We ran RPBE//rev-vdW-DF2 on CH3CCH2 on Al-terminated Al3Ti(110) (remark: the same calculation in rev-vdW-DF2 missed its lab check) and found that its ΔE_f [CH4(g)/H2(g) reference] is 3.66 eV.
We ran scalar-relativistic PBE0 on the O–Mn pair (neutral atoms, isolated) (lowest-lying state found, classical elastic scattering, repulsive part of the interaction, vs. relative kinetic energy) (remark: not checked against measurements) and found that its σ_MT(E = 100 eV) is 1.94 Å², its σ_MT(E = 300 eV) is 1.16 Å², its σ_MT(E = 1000 eV) is 0.582 Å² and its σ_MT(E = 3000 eV) is 0.247 Å².
When an O atom (bonded to 1 In and 2 Ga at 1.84 to 2.16 Å) in In-Ga-O in the amorphous phase (In:Ga at. ratio 1:1) (pristine, quenched model 4) is calculated with r2SCAN (remark: such values missed their lab check; a learned potential made the glass), the nuclear quadrupole coupling constant C_Q of ¹⁷O is 3.96 MHz and the EFG asymmetry parameter η is 0.67.
When polar orthorhombic (Pca21) Hf0.5Zr0.5O2 with Al on 3.12% of the cation sites, Y on 3.12% of the cation sites and compensating vacancies on 1.56% of the O sites (stress-free, one quasi-random Hf15Zr15AlYO63 cell, single domain, axis 1 the long one and 3 along the polarization as counted from fluorite) is calculated with r2SCAN (remark: not checked against measurements), the piezoelectric coefficient e33 is -1.36 C/m², the piezoelectric coefficient e31 is -1.90 C/m², the piezoelectric coefficient e32 is -1.56 C/m², the piezoelectric coefficient e15 is -0.25 C/m² and the piezoelectric coefficient e24 is 0.74 C/m².
We ran PBEsol on antisite disorder in orthorhombic NiSi in Pnma (LRO parameter 0.90, ordered = 1, random = 0) and found that its crystal density is 6.04 g cm⁻³ and its volume change relative to the perfect crystal with the same number of lattice sites (uncertainty at least 0.5 percentage points) is 0.7 %.
When one H2O molecule in ordinary-density a-SiO2 constructed with a bond-switching algorithm (most favorable site in one cell, center to nearest glass atom 2.67 Å before insertion, shortest contact after insertion 1.87 Å for H–O, no thermal motion) is calculated with r2SCAN+rVV10 (remark: the glass is a bond-switching model), the 7th highest harmonic vibrational wavenumber of the guest in the rigid glass is 230 cm⁻¹, the 8th highest harmonic vibrational wavenumber of the guest in the rigid glass is 150 cm⁻¹ and the 9th highest harmonic vibrational wavenumber of the guest in the rigid glass is 100 cm⁻¹.
When a Mo atom (bonded to 4 N) of gaseous bis(tert-butylimido)bis(dimethylamido)molybdenum (Mo(NtBu)2(NMe2)2) (molecule in vacuo) is calculated with r2SCAN ΔSCF on r2SCAN+rVV10 geometries (remark: its lab check passed, but lacked some of these elements; less sure for a transition metal in a compound), the core-level Mo 3d5/2 binding-energy shift (relative to Mo bonded to 6 C in gaseous hexacarbonylmolybdenum) is 0.33 eV, the initial-state part of the Mo 3d5/2 shift (relative to Mo bonded to 6 C in gaseous hexacarbonylmolybdenum) is 0.46 eV and the final-state (screening) part of the Mo 3d5/2 shift (relative to Mo bonded to 6 C in gaseous hexacarbonylmolybdenum) is -0.13 eV.
We ran HSE06 ΔSCF on r2SCAN+rVV10 geometries on a C atom (in C3H9AlNO; bonded to 3 H and C; one of 2 alike) of the adsorbed product of the step N-AlMe(OiPr)* + NH3 → N-Al(NH2)(OiPr)* + CH4 (earlier: AlMe2(OiPr) monomer binds at N-H and loses Me as CH4) on β-Si3N4(0001) with 6.0 NH2 and 6.0 NH per nm² (coverage 0.67 per nm²) (remark: not checked against measurements; the product may have lower forms) and found that its C 1s XPS chemical shift vs. C bonded to 3 H and one C in gaseous Me2Al(OiPr) is -1.52 eV.
We ran ωB97M-V/C-PCM//B3LYP-D4 on the aqueous reaction HCl + Nb(O)(OH)2(ONb(O)(OH)2) → Nb(O)Cl(OH)2 + Nb(O)(OH)3 (undissociated molecules at 1 mol/L in pure water, no explicit solvent) (remark: checked against only a few measurements) and found that its Gibbs free energy change for the reaction at 25 °C is -14.5 kJ mol⁻¹.
We ran a collision-limit estimate on r2SCAN-D4//PBE0-D3(BJ) on the gas-phase reaction BH2(NMe2) → BH(NMe2) + H (remark: not checked against measurements) and found that its upper limit of log10 k∞ (k∞ in s⁻¹) at 200 °C is -29.5, its upper limit of log10 k∞ (k∞ in s⁻¹) at 300 °C is -21.3 and its upper limit of log10 k∞ (k∞ in s⁻¹) at 400 °C is -15.6.
When a free-standing 3.07 nm thick (111) film of Al3Sc in Pm-3m (13 atomic layers, with 3.5 N atoms/nm² adsorbed in an ordered layer on the top face) is calculated with RPBE on rescaled r2SCAN geometries, the density of states at the Fermi energy per conductor atom is 0.335 states/(eV atom).
We ran HSE06 on an Er-for-Sb substitution in orthorhombic Sb2Se3 (4c Wyckoff site, 6 Se neighbors, mean distance 2.95 Å) and found that its most positive stable charge state is 2 e.
When an O atom (bonded to 1 In and 3 Ga; 3.13 Å from the defect) at an O vacancy holding one H (charge -1; as H on metal; the missing O was bonded to 1 In and 2 Ga; nearest metals In at 1.6 Å, Ga at 1.7 Å, Ga at 2.0 Å, Zn at 3.4 Å and In at 3.8 Å) in amorphous In-Ga-Zn oxide (In:Ga:Zn = 1:2:1) is calculated with LAK on r2SCAN geometries (remark: such values missed their lab check; a learned potential made the glass; metals trap two of the electrons, and in HSE06 such forms are almost never as stable as charge +1), the nuclear quadrupole coupling constant C_Q of ¹⁷O is -3.27 MHz.
We ran TASK on r2SCAN geometries on P-4m2 Si3Ge doped with 1.5×10²¹ cm⁻³ Te (12.5% of the Ge sites) (non-SOC calculation, ordered alloy host at its undoped r2SCAN lattice constants, periodic neutral impurity array) (remark: the same calculation in HSE06 missed its lab check; the Fermi level is uncertain; the sampled k-points may miss some valleys) and found that its Fermi level with the valence band maximum set to zero is 1.299 eV.
We ran scalar-relativistic PBE0 on an isolated pair of neutral Ar and Ca atoms (lowest electronic state found, head-on collision, by centre-of-mass energy) (remark: not checked against measurements) and found that its distance of closest approach at 1000 eV is 0.4671 Å and its distance of closest approach at 3000 eV is 0.303 Å.
When Al_Rh in the outermost atomic layer of Rh(110) is calculated with rev-vdW-DF2 (remark: this method missed its lab check on pure metals; reference state: run without spin, though it may be magnetic), the energy of the impurity at this site relative to the same kind of site 5.2 Å deep (negative means more stable here) is -0.49 eV.
We ran LAK on r2SCAN geometries on a Ga atom (neighbours O at 1.82, 1.83, 1.83 and 1.85 Å; nearest metal Zn at 3.03 Å; 4.66 Å from the defect) at an O vacancy holding one H (charge 0; as H on metal; the missing O was bonded to 3 Ga; nearest metals Ga at 1.7 Å, Ga at 1.7 Å, Ga at 2.0 Å, Ga at 3.3 Å and Zn at 3.4 Å) in Ga-Zn-O in the amorphous phase (Ga:Zn at. ratio 2:1) (remark: a learned potential made the glass; this form is never the stable one in HSE06) and found that its s-orbital spin population in the atom's PAW sphere is 0.002 electrons, its n_p↑ − n_p↓ within the atomic PAW sphere is 0.002 electrons and its l = 2 spin population in the atom's PAW augmentation sphere is 0.001 electrons.
When Ti on Hf's site in HfZrO4 in Pc (polar orthorhombic phase, Hf and Zr in alternate (001) planes, charge +2, spin 1, about C1 symmetry, nucleus: Hf with 7 O at 2.11 to 2.22 Å, 3.28 Å from the atom with the most spin) is calculated with HSE06 (remark: hardly checked against measurements for such a metal; a lower, rearranged state exists; the isotropic part lacks core polarization), the ¹⁷⁷Hf principal hyperfine coupling constant (smallest in magnitude) is -6.79 MHz, the intermediate-magnitude principal value of the ¹⁷⁷Hf hyperfine tensor is -7.03 MHz and the ¹⁷⁷Hf principal hyperfine coupling constant (largest in magnitude) is -7.71 MHz.
We ran LAK on r2SCAN geometries on an O atom (bonded to 2 In, 1 Ga and 1 Zn at 1.88 to 2.29 Å) in amorphous oxide with a metal composition of In:Ga:Zn = 2:1:2 (pristine, quenched model 4) (remark: such values missed their lab check; a learned potential made the glass) and found that its nuclear quadrupole coupling constant C_Q of ¹⁷O is 2.22 MHz.
When H interstitial in amorphous Ga-Zn-O (Ga:Zn = 1:5) (E_F − E_CBM = 0, Δμ = 0 with respect to ½H2) is calculated with HSE06 (remark: a learned potential made the glass; not checked against measurements; some of its traps are shallow in r2SCAN, and may ionise in a larger cell), the site-to-site variation (standard deviation) of ΔH_f for the defect with charge -1 is 0.28 eV.
When ZrO2, tetragonal, S.G. P42/nmc (pinned to the (001) surface mesh of the polar phase at -1% biaxial strain, own lowest-energy film orientation) is calculated with r2SCAN (remark: not checked against measurements), the orientationally averaged ε_∞ is 5.08.
When the surface reaction SiHF3* → SiF3* + H* on the Ni-terminated δ-Ni2Si(100) surface (axes b < a < c) is calculated with optB88-vdW//rev-vdW-DF2 (remark: the same calculation in rev-vdW-DF2 missed its lab check; it probably has a faster way to split), the E_TS − E_IS, with the adsorbed reactant as initial state is 0.10 eV and the E_TS − E(gas-phase reactant) is -0.89 eV.
When cyclo-CH(O)CHCHCHCHCH adsorbed on Ir(211) is calculated with rev-vdW-DF2, the nearest-neighbour O_ads–Ir_surf distance is 2.01 Å, the nearest-neighbour C_ads–Ir_surf distance is 2.14 Å, the intra-adsorbate O–C bond length is 1.42 Å and the longest intra-adsorbate C-C bond length is 1.52 Å.
When the polar Pca2₁ phase of Hf0.5Zr0.5O2 with 6.25 cat.% Ti (film orientation (111), biaxial strain 0%, one Hf15Zr15Ti2O64 SQS, switching path: uniform, polar ↔ spacer layer swap) is calculated with r2SCAN+rVV10 (remark: another path to the same state is lower), the transition-state volume per cation is 34.78 Å³ and the calculated band-gap energy (at the transition state) is 3.9 eV.
We ran B2GP-PLYP-D3(BJ)//ωB97X-D3(BJ) on the gas-phase ion-pair formation e⁻ + GaBr3(NHMe2) → GaBr2(NHMe2)⁺ + Br⁻ + e⁻ (remark: not checked against measurements) and found that its thermochemical reaction threshold ΔE(0 K) is 6.90 eV.
When randomly placed interstitial H atoms in orthorhombic TiSi2 in Fddd (c = 11.9/100 per lattice site) is calculated with r2SCAN on PBEsol geometries, the DOS at E_F is 0.19 states/(eV atom).
We ran r2SCAN on an H atom (of a hydroxyl; nearest O at 0.974 and 2.40 Å; its O has In at 2.24 Å (which has 5 O), In at 2.29 Å (6 O), In at 2.34 Å (6 O)) at interstitial H (charge +1; as a hydroxyl; nearest metals In at 2.6 Å, In at 2.7 Å, In at 2.8 Å, Ga at 3.0 Å and In at 3.2 Å) in amorphous oxide with a metal composition of In:Ga:Zn = 10:1:1 (remark: such values missed their lab check, which had only other elements; a learned potential made the glass) and found that its nuclear quadrupole coupling constant C_Q of ²H is 0.279 MHz and its EFG asymmetry parameter η is 0.04.
When a regular Zn–O bond near the a-SiO2/a-InGaZnO4 interface (model 2) (0.1 Å into the amorphous SiO2 from interface 1, total charge 0, reaction: Zn-O + HF → Zn-F + H-O) is calculated with HSE06 (remark: one path at one site in one model; an end point may not be fully relaxed; may include a change elsewhere in the stack; not checked against measurements), the forward barrier height is 0.56 eV, the reverse barrier is 0.99 eV and the reaction energy is -0.43 eV.
When nonpolar layered hexagonal GaN with its layers held flat and zinc substituting for 8.33% of the cations and oxygen for 8.33% of the anions (fully relaxed, single Ga44Zn4N44O4 SQS) is calculated with r2SCAN+rVV10, the effective coordination number of O is 3.1 and the mean bond distance of O to its bonded neighbours is 1.941 Å.
We ran HSE06 + Boltzmann transport with a constant mean free path on LaPd2Al3 in P6/mmm (r2SCAN structure) (remark: the same calculation in r2SCAN missed its lab check) and found that its initial slope dρ_H/dB of the ordinary Hall resistivity for B ∥ a at 295 K (negative if electron-like) is 0.730 ×10⁻¹⁰ m³/C, its ordinary weak-field Hall coefficient at 295 K with the field along the c axis (negative for electron-like carriers) is 1.56 ×10⁻¹⁰ m³/C and its directional mean of the ordinary Hall coefficient for ω_cτ ≪ 1 at 295 K (R_H < 0 for electrons) is 1.01 ×10⁻¹⁰ m³/C.
We ran PBEsol on an NbOI2-type monolayer of NbOCl2 (at +4% biaxial strain, relaxed from a polar start) (remark: not checked against measurements) and found that its 2D stress along the metal-oxygen chain axis (positive if tensile) is 3.17 N/m and its 2D stress along the halogen-bridged axis (positive if tensile) is 2.73 N/m.
We ran ωB97X-D3(BJ) on the reactant complex of the gas-phase ligand exchange RuOF4 + SiH3N(CH3)2 → RuO(N(CH3)2)F3 + SiH3F (singlet) and found that its entropy difference ΔS vs. free reactants (298 K, 1 bar) is -187.5 J/(mol K) and its Hirshfeld charge of the first reactant fragment is -0.20 e.